[r2SCAN+SOC] (110) B2 ScPt surface (space group Pm-3m, No. 221), 6.9 Å film: WF = 3.77 eV
[r2SCAN] Ti5Ru3 intermetallic (space group P4/mmm, No. 123), (110) surface plane, 6.5 Å film: WF = 4.38 eV
[r2SCAN+SOC] Rh3Sn intermetallic (space group P6_3/mmc, No. 194), (10-10) surface plane, 4.8 Å film: WF = 4.66 eV
[LDA] HfTaS2Se2 (space group C2/m), sheet, 1 layer (remark: doubtful): WF = 5.28 eV
[HSE06] Ir3Zn2 (space group R-3m), (10-11) surface, 4.7 Å film: WF = 4.85 eV
[PBEsol] Zr4ZnGa intermetallic (space group P4/mcc, No. 124), (101) surface plane, 4.1 Å film: WF = 3.85 eV
[r2SCAN] Ir2CoPt intermetallic (space group P4mm, No. 99), (110) surface plane, 5.7 Å film (remark: doubtful): WF = 5.26 eV
[PBEsol] yttrium silicide (YSi2), (110)-oriented film, about 8 Å thick, with Sc for the outermost Y: WF = 4.03 eV
[r2SCAN] (11-20) Po1 Ti1 surface (space group P6_3/mmc, No. 194), 5.6 Å film: WF = 3.90 eV
[AM05] MnAl intermetallic (space group I4_1/amd, No. 141), (101) surface plane, 13.2 Å film: WF = 3.46 eV
[PBEsol] TaNb2Ru5 intermetallic (space group Pbam, No. 55), (100) surface plane, 10.8 Å film: WF = 4.25 eV
[SCAN+rVV10] (11-20) As1 N1 Ti2 surface (space group R3m, No. 160), 9.4 Å film: WF = 4.28 eV
[r2SCAN] calcium scandium selenide (CaScSe2) (space group R-3m, No. 166), (11-20) surface plane, 5.9 Å film: WF = 2.63 eV
[HSE06] Pd5Ni intermetallic (space group P4/mmm, No. 123), (101) surface plane, 7.9 Å film: WF = 4.56 eV
[r2SCAN+rVV10] TiVAl2 (space group P4/mmm), (110) surface, 5.8 Å film (remark: doubtful): WF = 4.28 eV
[PBEsol] Fe2CoNi2 intermetallic (space group R-3m, No. 166), (10-11) surface plane, 8.5 Å film (remark: doubtful: the cells may differ in a second way, such as a distortion that only some of them made, so their differences needn't come from the stated change): WF = 4.74 eV
[r2SCAN] Hf3Ir2CuAl3 (space group P-62m), (10-10) surface, 12.4 Å film: WF = 4.17 eV
[r2SCAN] scandium titanium tin oxide (Sc2Ti2Sn2O) (space group I4/mmm, No. 139), (100) surface plane, 4.1 Å film: WF = 3.44 eV
[optB88-vdW] NbPtSi (space group Pnma), (110) surface, 9.8 Å film: WF = 4.39 eV
[HSE06] BaSr3Pd (space group I4mm), (100) surface, 12.1 Å film: WF = 2.48 eV
[LDA] Y3Te2Se (space group I4/mmm), (110) surface, 8.9 Å film: WF = 3.03 eV
[r2SCAN+SOC] Ba6Mg5Ag intermetallic (space group Cmmm, No. 65), (010) surface plane, 9.0 Å film: WF = 2.65 eV
[BEEF-vdW] In2 S2 Se1, neutral vacant Se site in a sheet, 35-atom cell: WF = 5.50 eV
[HSE06] MgWRh2 intermetallic (space group P4/mmm, No. 123), (110) surface plane, 6.1 Å film: WF = 4.41 eV